compound & system & theory & remark & isotropic ¹¹⁵In hyperfine coupling (mean over 8 sites where that is In) [MHz] & isotropic ¹¹⁵In hyperfine coupling (lowest of 8 sites where that is In) [MHz] & isotropic ¹¹⁵In hyperfine coupling (highest of 8 sites where that is In) [MHz] & scatter (1σ) of the isotropic ¹¹⁵In hyperfine coupling (over 8 sites where that is In) [MHz] & isotropic ¹¹⁵In hyperfine coupling (mean over the 3 sites where it's bonded to 3 O) [MHz] & isotropic ¹¹⁵In hyperfine coupling (mean over the 3 sites where it's bonded to 4 O) [MHz] \\
\hline
a-InGaZnO4 model prepared by cooling at 270 K/ps & metal with the most spin at an O vacancy holding one H (charge 0; with one electron trapped on metals) & DFT-r2SCAN & not checked against measurements; a learned potential made the glass; this method's Ga and In couplings were 30 to 70% too small in two measured radicals; the isotropic part lacks core polarization; such forms are almost never the stable ones; some sites may ionize in a larger cell; some sites aren't minima in HSE06 & 5183 & 3117 & 7105 & 1288 & 5115 & 6259 \\